We ran DFT-PBEsol on Y2Ni5Si2 [P4/mmm] and found that its single-crystal elastic constant C33 is 184.2 GPa, its single-crystal elastic constant C44 is 71.55 GPa, its polycrystalline Poisson's ratio ν (Hill average) is 0.336, its polycrystalline longitudinal elastic wave velocity vl is 5.498 km/s, its isotropic aggregate VS is 2.733 km/s and its θD^el is 376.6 K.

We ran DFT-r2SCAN on Cu3AgZn2Si2Te8 [C2] (+0.5% biaxial strain in the (010) plane) and found that its longest Cu–X distance (X = first-shell neighbor) is 2.580 angstrom and its out-of-plane strain normal to (010) is -0.582 %.

We ran rev-vdW-DF2 on PtVS4 [P2/m, monoclinic] and found that its average distance from the V site to its 6 nearest neighbors is 2.385 angstrom.

When Al6Si5 [R-3c] (+2% uniaxial strain along [0001], other dimensions held) is calculated with DFT-PBEsol, the direction-averaged hole mass mh (harmonic mean) is 0.332 m_e, the strain energy per atom is 3.810 meV atom⁻¹ and the uniaxial stress (tension positive) is 3.241 GPa.

When SrTlAlSe4 [P4/nbm] is calculated with DFT-r2SCAN, the computed smallest valence-to-conduction band gap at the same k-point is 1.024 eV.

We ran PET-OMAD-S+D3(BJ) (machine-learned potential) on CBr3F [Pnma, orthorhombic] (pressurized to 4.5 GPa) and found that its lowest q = 0 optical phonon frequency ν_opt (minus sign if imaginary) is 38.03 cm⁻¹.

We ran DFT-HSE06 on Al3Fe2 [P-3m1, trigonal] (remark: not the ground state) and found that its density of states within about 0.2 eV of the Fermi energy is 0.199 states/eV per atom, its degree of spin polarisation around EF is -17.04 % and its maximum site-projected spin moment is 2.622 μB.

We ran DFT-PBEsol on AuPd4In [Cmmm] (remark: without LO-TO splitting) and found that its highest Γ-point phonon frequency is 198 cm⁻¹.